Calculated properties

compound; system; functional; remark; incremental reaction energy per added molecule (2.61 → 3.49 nm⁻², negative if exothermic) [eV]
uncovered (110) surface of TiO2 with the rutile structure; ordered monolayer of the carboxylic acid C12H24O2 (R-COOH → RCOO* + H*, R = undecyl, H* on a surface anion); rev-vdW-DF2; "not checked against measurements; sensitive to the slab's thickness; a small difference, which magnifies errors"; -2.2